DFT results

Task: estimate the TM result for a V_Ba⁰ center (14-fold site) in Ba3SrMg4 (space group #123) (32-atom supercell).
Answer: DOS within ~0.4 eV of EF 1.066 states/eV per atom

Task: estimate the r²SCAN-L result for CsCl-type TiRu.
Answer: DOS within ~0.4 eV of EF 0.285 states/eV per atom